Simulation summary

## gaseous AsO, name: arsenic monoxide
ωB97X-D3(BJ) results
Hirshfeld charge on the As atom: 0.33 e
Hirshfeld charge on the O atom: -0.33 e
Hirshfeld spin population on the As atom: 0.77
Hirshfeld spin population on the O atom: 0.23

## α-cristobalite SiO2(101) with 4.9 Q³ silanols/nm², N atom (in C6H17HfN2O; bonded to 2 C and Hf; one of 2 alike) of the adsorbed product of the step O-Hf(NEtMe)3* + H2O → O-Hf(NEtMe)2(OH)* + HNEtMe (earlier: Hf(NEtMe)4 binds at O-H and loses NEtMe as HNEtMe), 0.61 nm⁻² coverage
PBEsol ΔSCF on r²SCAN+rVV10 geometries results
remark: its lab check passed, but had no case like this; the product may have lower forms
core-level N 1s binding energy (from the vacuum level of the adsorbate-free surface, calibrated to one measured line): 402.90 eV

## aqueous-phase scission of the silicon–oxygen bond in Si(OSiH3)F2-OSiH3 (a molecular model for SiO2) by the HF2⁻ ion, extra explicit waters: 3, etchant: 1 M, mechanism: associative
ωB97M-V/SMD//B3LYP-D4 results
remark: this method missed its lab check
electronic energy of the reactant complex relative to the separated reactants: -43.6 kJ/mol
electronic energy of the first transition state relative to the separated reactants (Si-F forms): -46.4 kJ/mol
electronic energy of the first intermediate relative to the separated reactants (adduct): -74.6 kJ/mol
electronic energy of the second transition state relative to the separated reactants (Si-F forms and 3 H transfers): -48.8 kJ/mol
electronic energy of the second intermediate relative to the separated reactants (adduct): -87.3 kJ/mol
electronic energy of the third intermediate relative to the separated reactants (adduct): -91.9 kJ/mol

## diamond cubic silicon (space group Fd-3m, cubic), substitutional gold atom, charge +1, spin 1, about Cs symmetry, nucleus: Si with 4 Si at 2.34 to 2.36 Å, 3.88 Å from the atom with the most spin, mean of 2 alike
r²SCAN on HSE06 geometries results
remark: the ground state is unsure
net spin on the atom (in its Voronoi cell): 0.036 electrons